Compound; Symmetry; Theory; Average electron effective mass [m0]
tetragonal LiAgGa2S4; I-4; SG4; 0.23